Simulation summary

formula; system; functional; remark; result
gaseous BF3(PMe3); name: trifluoro(trimethylphosphine)boron; binary-encounter-Bethe (BEB) theory on Hartree-Fock orbitals with an ωB97M-V threshold; this method missed its lab check; peak total electron-impact ionization cross section 14.8 Å²
gaseous PH2(OEt); name: ethoxyphosphine; binary-encounter-Bethe (BEB) theory on G0W0 levels//ωB97X-D3(BJ); this method missed its lab check; peak total electron-impact ionization cross section 11.7 Å²
gaseous B(NH3); name: ammineboron; binary-encounter-Bethe (BEB) theory on Hartree-Fock orbitals with an ωB97M-V threshold; this method missed its lab check; peak total electron-impact ionization cross section 6.42 Å²
gaseous Ti(NHtBu)(OMe)3; name: (tert-butylamido)trimethoxotitanium; binary-encounter-Bethe (BEB) theory on Hartree-Fock orbitals with an ωB97M-V threshold; not checked against measurements; "peak total electron-impact ionization cross section 28.4 Å²; electron energy at the peak of the ionization cross section 82 eV"